DFT results

substitutional N on the O site in amorphous Ga-Zn-O (Ga:Zn = 1:1), where the host O had one 1.83 Å bond to Ga and three bonds to Zn of 1.97, 2.07 and 2.31 Å by r2SCAN meta-GGA (remark: a learned potential made the glass; not checked against measurements, and a related check on crystals missed; the RPA puts such levels lower in energy; one site in one model) => transition level below conduction band (+1/-1) 1.04 eV
a-Si3N4 with 4.3 NH2/nm² and 4.3 NH/nm², reaction [C5H7O2]* + WCl5 → Cl* + [C5H7O2]WCl4 at a full inhibitor layer of acetylacetone (enol) (bound by Hacac + NH2* → C5H7O2* + NH3; 3.4 per nm²), surface cell area 1.16 nm² by optB88-vdW//r²SCAN+rVV10 (remark: not checked against measurements; its edge-sharing tetrahedra may be unusually reactive; one patch of a glass that a learned potential made; the slab has a lower form) => reaction energy (from the separated reactants to the adsorbed products) -0.03 eV, reaction energy (from the separated reactants to the separated products) -0.81 eV
fluorine-covered α-cristobalite SiO2(101) at 4.9 F atoms/nm², etch step (*O)3SiF + Cl(g) → (*O)2SiClF + *O• (Cl• breaking the Si-O back bond, from the Si side), cell area 1.63 nm² by rev-vdW-DF2//r²SCAN+rVV10 (remark: not checked against measurements; without the halogen atom's spin-orbit coupling) => adsorption energy before reaction (negative if bound) -0.22 eV, reaction energy (from the separated reactants to the product) 0.95 eV
isolated system of one neutral boron atom and one neutral manganese atom, spin treatment: unrestricted, state: lowest found by scalar-relativistic MP2 (remark: less sure, as one determinant describes the pair poorly; unlike r2SCAN's) => net number of unpaired spins (1.5 Å apart) 0.00
isolated slab with 8 metal-atom layers built from bulk ferroelectric Pca21 Hf0.5Zr0.5O2 in the (110) orientation, spontaneous polarization along c, Hf/Zr/Hf/Zr plane sequence, top and bottom surfaces each with 1 H2O added per 37 Å² by r²SCAN+rVV10 (remark: not checked against measurements) => mean bond length in cation layer 1 (counted from the surface, mean of both faces) 2.094 Å, mean bond length in cation layer 2 (counted from the surface, mean of both faces) 2.132 Å, mean bond length in cation layer 3 (counted from the surface, mean of both faces) 2.134 Å, mean bond length in cation layer 4 (counted from the surface, mean of both faces) 2.138 Å
hydroxylated monoclinic HfO2(-111), with 2.3 terminal OH and 2.3 bridging OH per nm², Si atom (bonded to 3 H and N; one of 2 alike) of intact adsorbed trisilylamine, coverage 0.76 per nm² by r²SCAN ΔSCF on r²SCAN+rVV10 geometries (remark: its lab check passed, but had no case like this) => core-level Si 2p3/2 binding energy (from the vacuum level of the adsorbate-free surface, calibrated to one measured line) 105.50 eV
amorphous Ga-Zn oxide (Ga:Zn = 1:2), O atom (bonded to 1 Ga and 3 Zn; to 2 Ga and 1 Zn without the defect; 2.66 Å from the defect) at an O vacancy (charge +2; the missing O was bonded to 2 Ga and 2 Zn; nearest metals Zn at 1.6 Å, Zn at 2.1 Å, Ga at 2.4 Å, Ga at 2.9 Å and Zn at 3.1 Å) by r2SCAN meta-GGA (remark: such values missed their lab check; a learned potential made the glass; includes a lasting rearrangement of the glass) => quadrupole coupling C_Q of ¹⁷O 2.49 MHz, field-gradient asymmetry η 0.41
iridium (Fm-3m), exchange of a solute Ta atom with a neighboring Ir vacancy, hop length 2.72 Å, hop vector (0, 0.5, 0.5) in units of the lattice vectors a, b, c by DFT (PBEsol) (remark: not checked against measurements) => energy barrier 2.39 eV